{"formula": "Ga3LaPt", "sg": "I4mm", "xc": "LDA (VWN)", "density of electronic states g(E) within roughly 0.2 eV on either side of the Fermi level [states/eV per atom]": 0.461}
{"formula": "CoPt8", "sg": "I4/mmm", "xc": "HSE06", "density of electronic states g(E) within roughly 0.2 eV on either side of the Fermi level [states/eV per atom]": 0.601, "spin polarization around the Fermi energy [%]": -1.01, "maximum spin magnetic moment on a single atom [Bohr magnetons]": 2.522}
{"formula": "InLuOY2", "sg": "P4/mmm", "case": "at 15 GPa", "xc": "LDA", "density of electronic states g(E) within roughly 0.2 eV on either side of the Fermi level [states/eV per atom]": 0.471}
{"formula": "IrSn2", "sg": "Fm-3m", "xc": "vdW-DF-cx", "density of electronic states g(E) within roughly 0.2 eV on either side of the Fermi level [states/eV per atom]": 0.451, "average Fermi velocity [10⁵ m/s]": 7.444}
{"formula": "AuZr3", "sg": "P4/mmm", "case": "on the lattice of Nb3Au", "xc": "LDA+SOC", "density of electronic states g(E) within roughly 0.2 eV on either side of the Fermi level [states/eV per atom]": 1.098, "average Fermi velocity [10⁵ m/s]": 3.417}
{"formula": "bcc tantalum metal", "xc": "r2SCAN+SOC", "density of electronic states g(E) within roughly 0.2 eV on either side of the Fermi level [states/eV per atom]": 1.311, "average Fermi velocity [10⁵ m/s]": 5.916, "ħω_p (directional average) [eV]": 8.665, "mean ρ_0 × λ over crystal directions [10⁻¹⁶ Ω m²]": 4.379, "measured": "plasma energy 6.2 eV"}
{"formula": "TaPtCu4", "sg": "F-43m", "xc": "r²SCAN", "density of electronic states g(E) within roughly 0.2 eV on either side of the Fermi level [states/eV per atom]": 0.513, "ħω_p (directional average) [eV]": 3.971, "mean ρ_0 × λ over crystal directions [10⁻¹⁶ Ω m²]": 11.66}
{"formula": "BaGeIr", "sg": "P4/nmm", "xc": "HSE06", "density of electronic states g(E) within roughly 0.2 eV on either side of the Fermi level [states/eV per atom]": 0.563, "isotropic shear modulus μ (Hill approximation) [GPa]": 19.64, "isotropic Young's modulus in the Voigt–Reuss–Hill (VRH) scheme [GPa]": 48.47, "elastic stiffness c11 [GPa]": 120.2, "elastic stiffness c12 [GPa]": 27.60, "elastic stiffness c13 [GPa]": 9.89}